| Formula | Symmetry | Case | Theory | Result |
|---|---|---|---|---|
| C7H8P4Te | P21 | - | rVV10 | E_form 0.11 eV atom⁻¹ |
| 1T-VSe2 | P-3m1 | at 0.5 GPa | DFT (LDA) | total magnetic moment per atom 0.00 μB per atom |
| ZrNbSi₂Sb₂ | P4mm, no. 99 | at the lattice parameters of ZrNbSi₂As₂ | DFT-PBEsol | calculated VBM–CBM gap 0.00 eV |
| MnCu₂Zn | P4/mmm, no. 123 | - | DFT-PBEsol | volume per atom 12.1 A^3/atom |